With PET-MAD-S 1.6 (machine-learned potential), we obtain for Y in R-3m (at 6 GPa) an enthalpy relative to hcp of 21.21 meV/atom.

Calculations on copper in No. 139 (at p = 9 GPa) with GFN1-xTB (tight binding) yield an enthalpy relative to hcp of 21.55 meV/atom.

With MEAM (force field), we obtain for nickel in No. 225 (at p = 4.5 GPa) an enthalpy relative to hcp of -21.17 meV/atom.